Calculated properties

When an adsorbed antimony cluster of 4 atoms on clean NiAl(110) (energetically best mounded or standing shape) is calculated with r²SCAN+rVV10, the minimum Sb–Sb distance within the cluster is 2.86 Å, the shortest distance to a surface Ni atom is 2.49 Å, the net Bader charge of the cluster is -0.42 e, the cluster net spin magnetic moment from Hirshfeld analysis is 0.0 μB and the E_adh, frozen free-cluster reference (positive = bound) is 5.61 eV.